Computed values

We ran r2SCAN+rVV10 on orthorhombic BiSb$_3$S$_6$ in Pmc2$_1$ and found that its V/N is 24.7 Å3/atom.